Computed values

Within r2SCAN ΔSCF on r2SCAN+rVV10 geometries, a surface Ga atom (bonded to 3 O, and to O of the adsorbate; 1.3 Å below the adsorbate-free surface's top heavy atom) beside intact adsorbed CO2 on a-InGaZnO4 with OH coverage of 6.9 nm⁻² (θ = 0.86 nm⁻²) (remark: its lab check passed, but had no case like this; one small patch, and a learned potential made the glass; the surface is metastable, as it has a lower form; at best metastable, as a reacted form is lower; a bond of the surface opens) is found to have an EB(Ga 2p3/2) − EB(substrate Ga 2p3/2) of 0.73 eV, a Ga 2p3/2 XPS shift due to initial-state effects, measured from the substrate's own peak of 0.26 eV and a final-state (screening) contribution to the Ga 2p3/2 binding energy shift from the substrate line of 0.47 eV.